DFT results

Task: estimate the r2SCAN result for B2 RhAl (Pm-3m).
Answer: √⟨v_F²⟩ 7.59 10⁵ m/s, a-axis plasma frequency 4.98 eV, ħω_p,b 4.98 eV and plasma frequency ω_p along c 4.98 eV

Q: What does r2SCAN give for VRu2Os3 (P-62m)?
A: The √⟨v_F²⟩ is 3.76 10⁵ m/s, the a-axis plasma frequency is 5.13 eV, the ħω_p,b is 5.13 eV and the plasma frequency ω_p along c is 5.82 eV.

Task: estimate the r2SCAN result for Y2Ir3Al9 (Cmcm).
Answer: √⟨v_F²⟩ 4.71 10⁵ m/s, a-axis plasma frequency 3.86 eV, ħω_p,b 3.59 eV and plasma frequency ω_p along c 2.18 eV

Q: What does r2SCAN give for La2Ir3Al9 (Cmcm)?
A: The √⟨v_F²⟩ is 4.04 10⁵ m/s, the a-axis plasma frequency is 3.46 eV, the ħω_p,b is 3.08 eV and the plasma frequency ω_p along c is 2.13 eV.